First-principles data

With r2SCAN meta-GGA, we obtain for tetragonal BaCdO4V in I4mm a density of states N(E) averaged over approximately E_F ± 0.2 eV of 0.332 states/eV per atom, a spin polarization around the Fermi energy of 98.10 % and a largest local spin magnetic moment μ_spin of 0.981 μB.
With r2SCAN meta-GGA, we obtain for tetragonal KLuO6Sn2 in P4/mmm (remark: doubtful: it includes the strain energy of another functional's geometry) a formation enthalpy of -2.25 eV/atom.